{"formula": "pristine am-InGaZnO4 surface", "case": "surface Zn atom (bonded to 3 O, and to Cl of the adsorbate; 1.8 Å below the adsorbate-free surface's top heavy atom) beside intact adsorbed SiH2Cl2, at a coverage of 0.86/nm²", "xc": "PBEsol ΔSCF on r2SCAN+rVV10 geometries", "remark": "its lab check passed, but had no case like this; one small patch, and a learned potential made the glass; at best metastable, as a reacted form is lower", "Zn 2p3/2 binding energy shift relative to the substrate peak [eV]": 0.68}
{"formula": "hydroxyl-covered wurtzite-type ZnO(0001) bearing 5.6 bridge-bonded OH groups per square nanometer", "case": "surface Zn atom (bonded to 4 O; 1.2 Å below the adsorbate-free surface's top heavy atom; one of 3 alike) beside the adsorbed product of the step O-H* + GaMe3 → O-GaMe2* + CH4, at a coverage of 0.92/nm²", "xc": "r2SCAN ΔSCF on r2SCAN+rVV10 geometries", "remark": "its lab check passed, but had no case like this; the slab has an unscreened polarization field; the slab's own field lowers the top's lines by roughly 0.2 eV against the substrate's; the product may have lower forms", "Zn 2p3/2 binding energy shift relative to the substrate peak [eV]": 0.59, "initial-state Zn 2p3/2 chemical shift referenced to the substrate signal [eV]": 0.36}